First-principles data

At the rMS-RPBEl level, the Ta-Ag-Au compound Ta₈AgAu₃ (P1) (remark: doubtful: it includes the strain energy of another functional's geometry) shows an energy relative to the composition-weighted average of Ta₂Au and Ta₂Ag in their C2/m forms of -0.698 meV per atom.